Calculated properties

Task: estimate the band alignment (HSE06, as a correction to r²SCAN+rVV10) result for a (0001) slab of hexagonal YAuS$_{2}$ (P6$_{3}$/mmc).
Answer: limiting carrier injection barrier from rutile TiO$_{2}$ (HSE06) -2.15 eV, HSE06 electron injection barrier from rutile TiO$_{2}$ at the most stable facet 1.35 eV and HSE06 valence band offset E$_{v}$(rutile TiO$_{2}$) − E$_{v}$(material) -2.15 eV